{"formula": "Ir self-diffusion along the coincidence interface of Ir(111) with β-Si3N4(0001)", "case": "matched at 25:3 surface cells, rotated by 30°, Si3N4 strained by 3.2% and 3.2%", "xc": "RPBE", "remark": "the same calculation in r2SCAN missed its lab check; an idealized interface", "Ir vacancy migration energy along [-101] [eV]": 2.21, "Ir vacancy migration energy along [1-21] [eV]": 2.21, "Em of the Ir self-interstitial along [-101] [eV]": 3.64, "Em of the Ir self-interstitial along [1-21] [eV]": 3.64}
{"formula": "Ir self-diffusion along the coincidence interface of Ir(111) with Ta-terminated WC-type TaN(0001)", "case": "matched at 16:13 surface cells, rotated by 13.9°, TaN strained by 2.7% and 2.7%", "xc": "RPBE", "remark": "the same calculation in r2SCAN missed its lab check; an idealized interface", "Ir vacancy migration energy along [-101] [eV]": 1.73, "Ir vacancy migration energy along [1-21] [eV]": 1.73, "Em of the Ir self-interstitial along [-101] [eV]": 2.25, "Em of the Ir self-interstitial along [1-21] [eV]": 2.25}